First-principles data

Q: What does r²SCAN+rVV10//rev-vdW-DF2 give for the reaction Hf(N(CH3)2)(NH2)(Cp)* → Hf(N(CH3)2)(Cp)* + NH2* on Hf/N-terminated HfN(100) (remark: the same calculation in rev-vdW-DF2 missed its lab check)?
A: The forward activation barrier from the adsorbed reactant is 1.13 eV.